First-principles data

DFT-r2SCAN run on G-phase Ti6Co16Si7 finished: vib. free energy (50 K) = 48 meV atom⁻¹, vib. free energy (100 K) = 46 meV atom⁻¹, vib. free energy (200 K) = 36 meV atom⁻¹, vib. free energy (298 K) = 16 meV atom⁻¹, vib. free energy (600 K) = -84 meV atom⁻¹, vib. free energy (1000 K) = -275 meV atom⁻¹
r2SCAN+rVV10 run on BaSbSe2F (P-1) finished: vib. free energy (50 K) = 24 meV atom⁻¹, vib. free energy (100 K) = 18 meV atom⁻¹, vib. free energy (200 K) = -7 meV atom⁻¹, vib. free energy (298 K) = -44 meV atom⁻¹, vib. free energy (600 K) = -199 meV atom⁻¹, vib. free energy (1000 K) = -465 meV atom⁻¹
r2SCAN+rVV10 run on Sr3Te2Se (Immm) finished: vib. free energy (50 K) = 18 meV atom⁻¹, vib. free energy (100 K) = 12 meV atom⁻¹, vib. free energy (200 K) = -17 meV atom⁻¹, vib. free energy (298 K) = -57 meV atom⁻¹, vib. free energy (600 K) = -224 meV atom⁻¹, vib. free energy (1000 K) = -506 meV atom⁻¹
DFT-r2SCAN run on Sm(SeO3)Cl (No. 62) finished: vib. free energy (50 K) = 55 meV atom⁻¹, vib. free energy (100 K) = 51 meV atom⁻¹, vib. free energy (200 K) = 36 meV atom⁻¹, vib. free energy (298 K) = 11 meV atom⁻¹, vib. free energy (600 K) = -102 meV atom⁻¹, vib. free energy (1000 K) = -307 meV atom⁻¹
DFT-r2SCAN run on orthorhombic SrCuO2 finished: vib. free energy (50 K) = 52 meV atom⁻¹, vib. free energy (100 K) = 50 meV atom⁻¹, vib. free energy (200 K) = 38 meV atom⁻¹, vib. free energy (298 K) = 18 meV atom⁻¹, vib. free energy (600 K) = -84 meV atom⁻¹, vib. free energy (1000 K) = -276 meV atom⁻¹
r2SCAN+U run on Zn2Cr3O8 (No. 186) finished: vib. free energy (50 K) = 72 meV atom⁻¹, vib. free energy (100 K) = 71 meV atom⁻¹, vib. free energy (200 K) = 64 meV atom⁻¹, vib. free energy (298 K) = 50 meV atom⁻¹, vib. free energy (600 K) = -26 meV atom⁻¹, vib. free energy (1000 K) = -183 meV atom⁻¹
r2SCAN+U run on Y3Ga3Cr2O12 (Ia-3d) finished: vib. free energy (50 K) = 70 meV atom⁻¹, vib. free energy (100 K) = 69 meV atom⁻¹, vib. free energy (200 K) = 62 meV atom⁻¹, vib. free energy (298 K) = 47 meV atom⁻¹, vib. free energy (600 K) = -32 meV atom⁻¹, vib. free energy (1000 K) = -191 meV atom⁻¹
r2SCAN+rVV10 run on Ba3SeS2 (P-3m1) finished: vib. free energy (50 K) = 22 meV atom⁻¹, vib. free energy (100 K) = 16 meV atom⁻¹, vib. free energy (200 K) = -10 meV atom⁻¹, vib. free energy (298 K) = -47 meV atom⁻¹, vib. free energy (600 K) = -206 meV atom⁻¹, vib. free energy (1000 K) = -475 meV atom⁻¹
DFT-r2SCAN run on FeCo6Al5 (No. 65) finished: vib. free energy (50 K) = 50 meV atom⁻¹, vib. free energy (100 K) = 49 meV atom⁻¹, vib. free energy (200 K) = 40 meV atom⁻¹, vib. free energy (298 K) = 22 meV atom⁻¹, vib. free energy (600 K) = -74 meV atom⁻¹, vib. free energy (1000 K) = -258 meV atom⁻¹
DFT-r2SCAN run on KPrF4 (No. 62) finished: vib. free energy (50 K) = 42 meV atom⁻¹, vib. free energy (100 K) = 39 meV atom⁻¹, vib. free energy (200 K) = 26 meV atom⁻¹, vib. free energy (298 K) = 3 meV atom⁻¹, vib. free energy (600 K) = -110 meV atom⁻¹, vib. free energy (1000 K) = -317 meV atom⁻¹
DFT-r2SCAN run on strontium pyroniobate (No. 12) finished: vib. free energy (50 K) = 62 meV atom⁻¹, vib. free energy (100 K) = 59 meV atom⁻¹, vib. free energy (200 K) = 47 meV atom⁻¹, vib. free energy (298 K) = 27 meV atom⁻¹, vib. free energy (600 K) = -73 meV atom⁻¹, vib. free energy (1000 K) = -260 meV atom⁻¹
DFT-r2SCAN run on BaSrF4 (No. 141) finished: vib. free energy (50 K) = 36 meV atom⁻¹, vib. free energy (100 K) = 34 meV atom⁻¹, vib. free energy (200 K) = 18 meV atom⁻¹, vib. free energy (298 K) = -8 meV atom⁻¹, vib. free energy (600 K) = -129 meV atom⁻¹, vib. free energy (1000 K) = -350 meV atom⁻¹